## amorphous SiO2 with a surface OH density of 4.1 nm⁻², reaction O-H* + SiMe(OMe)3 → O-SiMe(OMe)2* + MeOH (first ligand exchange), simulation box cross-sectional area: 1.45 nm2
RPBE//r2SCAN+rVV10 results
remark: not checked against measurements; one patch of a glass that a learned potential made
adsorption energy before reaction (negative if bound): 0.13 eV
reaction energy (from the separated reactants to the separated products): -0.26 eV
reaction energy (from the separated reactants to the separated products, at the best site found): -0.28 eV
reaction energy (from the separated reactants to the adsorbed products, before desorption): -0.25 eV
desorption energy of the gaseous product: -0.01 eV

## In-Ga-Zn oxide (amorphous, 3:1:1 metal atomic ratio), In atom (neighbours O at 2.09, 2.09, 2.16 and 2.24 Å; H at 2.23 Å; nearest metal Ga at 2.83 Å; 2.1 Å from the defect) at an O vacancy holding one H (charge 0; as H on metal; the missing O was bonded to 2 In, 1 Ga and 1 Zn; nearest metals In at 2.0 Å, In at 2.1 Å, In at 2.5 Å, Zn at 2.6 Å and Ga at 3.2 Å)
LAK on r2SCAN geometries results
remark: a learned potential made the glass; this form is never the stable one in HSE06
net s spin on the atom (in its PAW sphere): 0.045 electrons
net p spin on the atom (in its PAW sphere): 0.038 electrons
net d spin on the atom (in its PAW sphere): 0.008 electrons

## clean RuAl(110), surface Ru atom (bonded to 6 Al and 4 Ru, and to I of the adsorbate; 0.1 Å above the adsorbate-free surface's top heavy atom; one of 2 alike) beside intact adsorbed SiH2I2, θ = 1.00 nm⁻²
r2SCAN ΔSCF on r2SCAN+rVV10 geometries results
remark: its lab check passed, but had no case like this; at best metastable, as a reacted form is lower
core-level Ru 3d5/2 binding-energy shift (relative to the substrate's own line): 0.11 eV
initial-state part of the Ru 3d5/2 shift (relative to the substrate's own line): 0.18 eV
final-state (screening) part of the Ru 3d5/2 shift (relative to the substrate's own line): -0.07 eV

## elementary step MoNI2* → MoI2* + N* over Mo/N-terminated β-Mo2N(001)
harmonic transition-state theory on rev-vdW-DF2 results
remark: this method missed its lab check on barriers; only an estimate, as no saddle converged
log10 of the forward rate constant in s⁻¹ (200 °C): -0.6
log10 of the forward rate constant in s⁻¹ (300 °C): 1.6
log10 of the forward rate constant in s⁻¹ (400 °C): 3.1